Computed values

We ran ωB97X-D3(BJ) on gaseous RhH(CO)⁺ (doublet, cation of: carbonylhydridorhodium) and found that its Rh–H distance is 1.501 Å, its Rh–C distance is 1.885 Å and its angle C-Rh-H is 81 °.
When the activated complex in the gas-phase protolytic reaction between RhH(CO)4 and HI that yields RhI(CO)4 and H2 (singlet pathway) is calculated with ωB97X-D3(BJ), the length of the breaking Rh–H bond is 1.83 Å, the Mayer bond order of the breaking Rh–H bond is 0.41, the length of the breaking H–I bond is 2.16 Å, the Mayer bond order of the breaking H–I bond is 0.29, the Rh-I distance (forming bond) is 3.79 Å and the Rh–I Mayer bond order (forming bond) is 0.14.
When gaseous RhH⁻ (doublet, anion of: rhodium monohydride) is calculated with ωB97X-D3(BJ), the Rh–H distance is 1.558 Å.
When the gas-phase ligand exchange RhCl(CO)2 + BH3 → RhH(CO)2 + BH2Cl is calculated with ωB97X-D3(BJ), the Rh-H distance (new bond, first product) is 1.52 Å, the Mayer bond order between the newly bonded Rh and H atoms in the first product is 0.92 and the charge on Rh in the first product from Hirshfeld population analysis is 0.08 e.
When gaseous RhHCl (name: chlorohydridorhodium) is calculated with ωB97X-D3(BJ), the Rh–H distance is 1.507 Å, the Rh–Cl distance is 2.211 Å and the angle Cl-Rh-H is 93 °.
When the TS for the homogeneous vapor-phase exchange of ligands that converts RhH(CO)4 and SiH2Cl2 into RhCl(CO)4 and SiH3Cl (singlet pathway) is calculated with ωB97X-D3(BJ), the length of the breaking Rh–H bond is 2.34 Å, the Mayer bond order of the breaking Rh–H bond is 0.12, the length of the breaking Si–Cl bond is 2.52 Å, the Mayer bond order of the breaking Si–Cl bond is 0.48, the Rh-Cl distance (forming bond) is 3.10 Å and the Rh–Cl Mayer bond order (forming bond) is 0.21.
When gaseous RhH(CO)4⁻ (doublet, rearranged, anion of: tetracarbonylhydridorhodium) is calculated with ωB97X-D3(BJ), the Rh–H distance is 2.718 Å and the closest Rh-C distance is 1.898 Å.
When the pre-reaction complex of the gas-phase insertion RhH(CO)4 + SiH2 → Rh(SiH3)(CO)4 (spin-zero state) is calculated with ωB97X-D3(BJ), the Rh-H internuclear distance for the bond broken in going from reactants to products is 1.57 Å, the MBO(Rh–H) for the bond broken during the reaction is 0.83, the r_Rh–Si (bond formed during the reaction) is 2.64 Å, the MBO of the Rh–Si bond that forms in the reaction is 0.49, the r_Si–H (bond formed during the reaction) is 2.96 Å and the MBO of the Si–H bond that forms in the reaction is 0.00.